Computed values

According to r2SCAN meta-GGA, an O atom (neighbours Zn at 1.92 Å (which has 4 O), Zn at 1.97 Å (4 O), Zn at 2.13 Å (4 O), In at 2.17 Å (6 O)) in underdense amorphous InGaZnO4 of density 5.24 g/cm³ (defect-free, quenched sample 5) (remark: not checked against measurements; a learned potential made the glass) has an initial-state O 1s binding-energy shift (relative to its element's mean in the defect-free film) of -0.30 eV.
At the RPBE//rev-vdW-DF2 level, the reaction MoO2Br2(g) + 2 H2(g) + 2/3 NH3(g) → Mo(s) + 1/3 N2(g) + 2 HBr(g) + 2 H2O(g) (remark: this method missed its lab check, putting depositions too far uphill) shows an electronic reaction energy of 1.41 eV, a reaction free energy with each gas at 1 bar (200 °C) of 1.03 eV, a reaction free energy with each gas at 1 bar (300 °C) of 0.92 eV and a reaction free energy with each gas at 1 bar (400 °C) of 0.82 eV.
At the rev-vdW-DF2 on r2SCAN+rVV10 geometries level, the reaction Si-CH3 + HF → Si-F + CH4 of one molecule with one Si-CH3 bond in Si30C10O55H30 supercell representing OSG (SiCOH) with 1 terminal methyl per 3 Si (at one 1.84 Å bond picked for a low transition state, with the attacked Si bonded to 3 O and 1 C, and the leaving C to 3 H and 1 Si at angles of 110°, 111° and 112° to the bond) (remark: not checked against measurements; the glass is a bond-switching model) shows an energy of the molecule beside the bond before it reacts (relative to the free gas and the empty glass) of -0.36 eV.
According to r2SCAN+rVV10, the reaction SiHCl3 → SiHCl2* + Cl* (opening one of the surface's Si-Si bonds) on Si(100)-(2×1) with two Cl per dimer, one on each dimer atom (1.18 nm² cell) (remark: not checked against measurements) has a reaction energy (from the separated reactants to the adsorbed products) of 1.79 eV.